DFT results

| Crystal | System | Theory | Remark | Minimum W-W interatomic distance in the cluster [angstrom] | Shortest distance to a surface O atom [angstrom] | net Bader charge of the cluster [e] | Hirshfeld-partitioned net spin moment on the supported cluster [μB] | Adhesion energy from a single-point free-cluster reference at the supported geometry (positive if bound) [eV] |
|---|---|---|---|---|---|---|---|---|
| W_2 adsorbed on Si(100)-(2×1) with every dimer terminated as OH–Si–Si–H and all OH ends on the same side of the row | lowest-energy structure found, surface reactions included | r2SCAN+rVV10 | an atom lies within the surface; it reacts with the surface, and a lower structure may well be missing | 2.45 | 1.89 | 0.87 | 0.9 | 6.87 |